- VPdIr2Pt2 [C2/m], 1 + 1 superlattice: HSE06 density of states within about 0.4 eV of the Fermi level 0.876 states/eV per atom
- Ta2Nb5V5 [P2/c, #13], superlattice period 2 + 2: AM05 density of states within about 0.4 eV of the Fermi level 1.371 states/eV per atom
- RhPt2Ga2 [Cmmm]: r2SCAN density of states within about 0.4 eV of the Fermi level 0.289 states/eV per atom
- HfCr2 [Fd-3m, #227]: HSE06 density of states within about 0.4 eV of the Fermi level 0.449 states/eV per atom, shear modulus (Hill average) 67.19 GPa, Young's modulus (Hill average) 182.4 GPa, elastic constant C11 283.3 GPa, elastic constant C12 178.2 GPa, elastic constant C44 79.19 GPa
- ZrScAl [P3m1, #156], superlattice period 2 + 2: r2SCAN density of states within about 0.4 eV of the Fermi level 0.972 states/eV per atom
- NbRuO4 [Cmmm, #65], superlattice period 1 + 1: LDA density of states within about 0.4 eV of the Fermi level 0.672 states/eV per atom
- BaCa2Zn2CdIn [R3m, #160], superlattice period 1 + 1: HSEsol density of states within about 0.4 eV of the Fermi level 0.522 states/eV per atom
- HfTiV4Mo2N4 [Pmm2], 1 + 1 superlattice: SG4 density of states within about 0.4 eV of the Fermi level 0.652 states/eV per atom
- ε-Cu3Sn [Pmmn]: r2SCAN+D3(BJ)-ATM density of states within about 0.4 eV of the Fermi level 0.256 states/eV per atom
- ScCo2AlGa [Cmme], 2 + 2 superlattice: TASK density of states within about 0.4 eV of the Fermi level 0.582 states/eV per atom
- AuIn4Sb [R-3m, #166]: rev-vdW-DF2 density of states within about 0.4 eV of the Fermi level 0.424 states/eV per atom
- W2Rh4CuNi [P4/mmm, #123], superlattice period 1 + 1: PBEsol density of states within about 0.4 eV of the Fermi level 0.707 states/eV per atom